Simulation summary

rhombohedral BiSbSe2Te in R3m, antimony-site titanium, doped with 25% titanium
functional: LAK
cell spin magnetic moment: 1 Bohr magnetons
maximum spin magnetic moment on a single atom: 0.871 Bohr magnetons

cubic double perovskite strontium aluminum tantalate, tantalum-site scandium, 1 of 4 replaced
functional: DFT-PBEsol
remark: doubtful: the moment doesn't fit the electron count, so bands are partly filled on this k-mesh
cell spin magnetic moment: 1.332 Bohr magnetons
maximum spin magnetic moment on a single atom: 0.096 Bohr magnetons

monoclinic silica in C2/c, oxygen-site bromine (site 1 of 3), doped with 8.33% bromine
functional: r²SCAN+rVV10
cell spin magnetic moment: 1 Bohr magnetons
maximum spin magnetic moment on a single atom: 0.144 Bohr magnetons

tetragonal K2NaMnCl6 in I4/m, neutral native chlorine interstitial, periodic cell with 30 atoms
functional: DFT-PBEsol
remark: doubtful: this method may have relaxed the cell to another structure than the given one
cell spin magnetic moment: 11 Bohr magnetons